Simulation summary

Crystal; System; Functional; Remark; Arrhenius activation energy of molecular desorption (250 °C) [eV]; Log10 of the rate constant of molecular desorption in s⁻¹ (150 °C); Log10 of the rate constant of molecular desorption in s⁻¹ (250 °C); Log10 of the rate constant of molecular desorption in s⁻¹ (350 °C)
bare Cu(111); "RuO4 adsorbed on a full inhibitor layer of ethanethiol (bound by EtSH → C2H5S* + ½ H2; 6.1 per nm²), 1.48 nm² cell"; transition-state theory on rev-vdW-DF2//r2SCAN+rVV10; "not checked against measurements; each molecule is taken to wait as the bound ion; the adsorbed precursor is ionized, so this holds only at about one per cell; with estimated vibrations"; 0.74; 6.5; 8.3; 9.4